First-principles data

formula; space group; method; remark; formation energy [eV per atom]
Ge5Si3C2; R3m; BEEF-vdW; -; 0.5
Au2Te2S; C2/m; r²SCAN; -; 0.0
trigonal WMoSe3Te; #156; r2SCAN+D3(BJ); -; -0.5
monoclinic LiAuP2; #12; SevenNet-0 (machine-learned potential); -; -0.4
tetragonal Ru4PtAl5; #123; optB88-vdW; -; -0.8
rhombohedral V2GaC; #166; r²SCAN; -; -0.5
tetragonal Ta2AuAl; #123; rVV10; -; -0.1
tetragonal lanthanum vanadate; -; LAK; doubtful: it includes the strain energy of another functional's geometry; -3.4
trigonal ordered PbSe0.5Te0.5; #164; GGA-PBEsol; -; -0.3
TiNbGe; I4/mmm; optB86b-vdW; doubtful: it includes the strain energy of another functional's geometry; -0.6
triclinic Ga6N2P2SbAs; #1; GGA-PBEsol; -; -0.2
Cd3HgTl4Cl4; I-42m; PET-OMat-S (machine-learned potential); -; -0.7